{"formula": "AsSb2Te4", "sg": "R-3m", "xc": "rVV10", "theoretical density [g cm⁻³]": 6.125, "avg. NN distance rNN [Å]": 3.049, "unit-cell parameter a [Å]": 4.453, "lattice constant c [Å]": 39.25, "⟨d⟩ from the As site to its 6 NNs [Å]": 3.031}
{"formula": "rhombohedral ReAgF6", "sg": "R-3, #148", "xc": "DFT (r2SCAN)", "theoretical density [g cm⁻³]": 5.730, "avg. NN distance rNN [Å]": 1.972}
{"formula": "cubic TiPt2Al", "sg": "Fm-3m, #225", "xc": "DFT (r2SCAN)", "theoretical density [g cm⁻³]": 12.70, "avg. NN distance rNN [Å]": 2.703, "unit-cell parameter a [Å]": 6.241, "⟨d⟩ from the Ti site to its 8 NNs [Å]": 2.703}
{"formula": "tetragonal Ce2FeNiN", "sg": "P4/mmm, #123", "xc": "DFT (PBEsol)", "theoretical density [g cm⁻³]": 8.118, "avg. NN distance rNN [Å]": 2.280, "unit-cell parameter a [Å]": 4.877, "lattice constant c [Å]": 3.515, "⟨d⟩ from the Fe site to its 2 NNs [Å]": 1.758}
{"formula": "hexagonal Nb4InSnC2", "sg": "P-6m2, #187", "xc": "DFT (r2SCAN)", "theoretical density [g cm⁻³]": 8.236, "avg. NN distance rNN [Å]": 2.397, "unit-cell parameter a [Å]": 3.220, "lattice constant c [Å]": 14.13, "⟨d⟩ from the Nb site to its 3 NNs [Å]": 2.196}
{"formula": "trigonal NiAg2Sn3", "sg": "P3m1, #156", "xc": "DFT (r2SCAN)", "theoretical density [g cm⁻³]": 8.265, "avg. NN distance rNN [Å]": 2.766, "unit-cell parameter a [Å]": 3.350, "lattice constant c [Å]": 13.04, "mean radius of the first coordination shell around the tin site [Å]": 3.144}
{"formula": "rhombohedral Ag2Cu4Al", "sg": "R3m, #160", "xc": "DFT (PBEsol)", "theoretical density [g cm⁻³]": 8.687, "avg. NN distance rNN [Å]": 2.562, "unit-cell parameter a [Å]": 2.726, "lattice constant c [Å]": 44.29, "⟨d⟩ from the Ag site to its 12 NNs [Å]": 2.779}
{"formula": "cubic Y3Si", "sg": "Pm-3m, #221", "xc": "DFT (r2SCAN)", "theoretical density [g cm⁻³]": 4.852, "avg. NN distance rNN [Å]": 3.292, "unit-cell parameter a [Å]": 4.655, "⟨d⟩ from the Y site to its 12 NNs [Å]": 3.292}
{"formula": "trigonal Ti2SiWC4", "sg": "P3m1, #156", "xc": "DFT (r2SCAN)", "theoretical density [g cm⁻³]": 5.975, "avg. NN distance rNN [Å]": 1.970, "unit-cell parameter a [Å]": 3.228, "lattice constant c [Å]": 21.91, "⟨d⟩ from the W site to its 4 NNs [Å]": 2.033}
{"formula": "hexagonal HfTe", "sg": "P63/mmc, #194", "xc": "DFT (r2SCAN)", "theoretical density [g cm⁻³]": 10.93, "avg. NN distance rNN [Å]": 2.903, "unit-cell parameter a [Å]": 3.692, "lattice constant c [Å]": 7.883, "⟨d⟩ from the Hf site to its 6 NNs [Å]": 2.903}
{"formula": "monoclinic SnGe2S4Te2", "sg": "Cm, #8", "xc": "r2SCAN+rVV10", "theoretical density [g cm⁻³]": 5.038, "avg. NN distance rNN [Å]": 2.493, "unit-cell parameter a [Å]": 13.35, "unit-cell parameter b [Å]": 3.662, "lattice constant c [Å]": 9.042, "conventional-cell β [deg]": 105.1}
{"formula": "La2PdGa3", "sg": "Fmmm", "xc": "DFT (r2SCAN)", "theoretical density [g cm⁻³]": 6.989, "avg. NN distance rNN [Å]": 2.764, "unit-cell parameter a [Å]": 8.277, "unit-cell parameter b [Å]": 8.865, "lattice constant c [Å]": 15.37, "⟨d⟩ from the La site to its 12 NNs [Å]": 3.294}
{"formula": "trigonal Nb2MoO6", "sg": "P-31c, #163", "xc": "DFT (r2SCAN)", "theoretical density [g cm⁻³]": 6.162, "avg. NN distance rNN [Å]": 2.010, "unit-cell parameter a [Å]": 4.972, "lattice constant c [Å]": 9.511}
{"formula": "cubic FrKLaAgCl6", "sg": "F-43m, #216", "xc": "hybrid DFT (HSE06)", "theoretical density [g cm⁻³]": 3.579, "avg. NN distance rNN [Å]": 2.981, "unit-cell parameter a [Å]": 11.02, "⟨d⟩ from the La site to its 6 NNs [Å]": 2.761}
{"formula": "MgPd3", "sg": "P63/mmc", "xc": "DFT (r2SCAN)", "theoretical density [g cm⁻³]": 9.348, "avg. NN distance rNN [Å]": 2.774, "unit-cell parameter a [Å]": 5.588, "lattice constant c [Å]": 4.514, "⟨d⟩ from the Mg site to its 12 NNs [Å]": 2.784}
{"formula": "tetragonal Ta4V3W", "sg": "P4/mmm, #123", "xc": "DFT (r2SCAN)", "theoretical density [g cm⁻³]": 13.71, "avg. NN distance rNN [Å]": 2.748, "unit-cell parameter a [Å]": 3.183, "lattice constant c [Å]": 12.68, "⟨d⟩ from the V site to its 8 NNs [Å]": 2.744}